{"compound": "Sn2SbPCl2", "system": "sheet", "method": "DFT (PBEsol)", "remark": "doubtful", "electron affinity [eV]": 4.3}
{"compound": "Fe5Co2", "space_group": "#69", "system": "-2.4% biaxial strain parallel to (001)", "method": "DFT (PBE)", "volume per atom [Å³ per atom]": 11}
{"compound": "In2Ga3Sb5", "space_group": "#160", "method": "r²SCAN+rVV10", "remark": "doubtful: it includes the strain energy of another functional's geometry", "ΔH_f [eV/atom]": -0.2}
{"compound": "PbHgS2", "space_group": "#156", "method": "WC", "remark": "without LO-TO splitting", "highest optical phonon frequency at Γ [cm^-1]": 291}
{"compound": "BaWP2O8", "space_group": "#12", "method": "WC", "remark": "doubtful: it includes the strain energy of another functional's geometry", "ΔH_f [eV/atom]": -2.4}
{"compound": "CsRbGe2I6", "space_group": "#6", "method": "DFT (PBEsol)", "cell parameter a [Å]": 6.648, "unit-cell parameter b [Å]": 8.266, "length of lattice vector c [Å]": 8.123, "volumetric mass density [g/cm³]": 4.474, "avg. NN distance r_NN [Å]": 2.964, "interaxial angle β in the conventional cell [°]": 110.7}
{"compound": "WC-type NbN", "method": "RPBE", "ΔH_f [eV/atom]": -1.0, "measured": "NbN (phase not stated): formation enthalpy -236.4 kJ/mol (298.15 K)"}
{"compound": "CaFeCoSb2", "space_group": "I-4m2", "method": "r2SCAN meta-GGA", "remark": "not the ground state", "magnetic moment [μB/atom]": 0.7}
{"compound": "Cd2GeSiO6", "space_group": "#146", "method": "r2SCAN meta-GGA", "remark": "without LO-TO splitting", "highest optical phonon frequency at Γ [cm^-1]": 746}
{"compound": "PbHgSSe", "space_group": "#25", "method": "DFT (PBEsol)", "calculated bandgap [eV]": 0.0}
{"compound": "LaLuS3", "space_group": "P3m1", "method": "PET-OMat-S (machine-learned potential)", "C11 [GPa]": 86.52, "C12 [GPa]": 69.37, "C13 [GPa]": 49.66, "C33 [GPa]": 66.62, "C44 [GPa]": 33.94}
{"compound": "CdHgI4", "space_group": "#115", "method": "r²SCAN+D3(BJ)", "electron effective mass m* [m0]": 0.26}
{"compound": "K2NiF6", "space_group": "#225", "method": "DFT (PBE)", "volume per atom [Å³ per atom]": 16}
{"compound": "HfZrSi8C10", "space_group": "#8", "method": "PET-OMat-S (machine-learned potential)", "lowest optical phonon frequency at Γ (imaginary shown as negative) [cm^-1]": 125.4}
{"compound": "TaNbO4", "space_group": "#31", "method": "SevenNet-0 (machine-learned potential)", "Hill-averaged shear modulus G_H [GPa]": 67.57, "E_VRH [GPa]": 181.7, "ν_H": 0.344, "polycrystalline longitudinal sound velocity [km s⁻¹]": 6.082, "aggregate shear-wave velocity V_S [km s⁻¹]": 2.963, "elastic Debye temperature θ_D [K]": 431.1}
{"compound": "CuRu", "space_group": "#221", "system": "lattice parameters set to TiRu values", "method": "DFT (PBE)", "N(E) within ~0.2 eV of E_F [states/eV per atom]": 1.597, "average Fermi velocity [10⁵ m/s]": 3.136, "largest single-site spin moment (m_max) [μ_B]": 0.000}
{"compound": "TaAl", "space_group": "#166", "method": "revPBE", "N(E) within ~0.2 eV of E_F [states/eV per atom]": 0.633, "average Fermi velocity [10⁵ m/s]": 4.686}
{"compound": "CsTlAs2F12", "space_group": "#2", "system": "-2.4% biaxial strain parallel to (001)", "method": "DFT (PBEsol)", "calculated E_g^dir [eV]": 4.179}
{"compound": "MgSn2ZnO4", "space_group": "#129", "system": "under an applied pressure of 4 GPa", "method": "r²SCAN+SOC", "electron effective mass m* [m0]": 0.54}
{"compound": "Cd2Cl3Br", "space_group": "#156", "method": "PET-MAD-S 1.6+D3(BJ) (machine-learned potential)", "Hill-averaged shear modulus G_H [GPa]": 11.27, "E_VRH [GPa]": 29.08, "C11 [GPa]": 57.68, "C12 [GPa]": 21.90, "C13 [GPa]": 11.10, "C33 [GPa]": 25.34}
{"compound": "Mn2AlB", "space_group": "#31", "method": "MACE-MPA-0 (machine-learned potential)", "lowest optical phonon frequency at Γ (imaginary shown as negative) [cm^-1]": 108.0}
{"compound": "Ru3AuAlB7", "space_group": "#6", "system": "-1% biaxial strain parallel to (001)", "method": "DFT (PBEsol)", "remark": "doubtful", "strain energy E_s [meV per atom]": 1.360}
{"compound": "SnCO4", "space_group": "#9", "method": "DFT (PBEsol)", "shortest C–X distance (X in the first shell) [Å]": 1.370, "longest C–neighbour distance in the first coordination sphere [Å]": 1.432}
{"compound": "Pt2GeSi", "space_group": "#11", "system": "+1% biaxial strain parallel to (001)", "method": "AM05", "volume per atom [Å³ per atom]": 16}